First-principles data

Within r2SCAN+rVV10, a Cl_{O} center (site 3 of 4) in Ba2O4V in P21/c (1-in-16 replacement) (remark: doubtful: it includes the strain energy of another functional's geometry) is found to have an energy of substitution of 2.58 eV.
Within DFT (PBEsol), a Ru_{Sr} center in antiferrodistortive strontium titanate (1-in-8 replacement) is found to have an energy of substitution of 9.55 eV.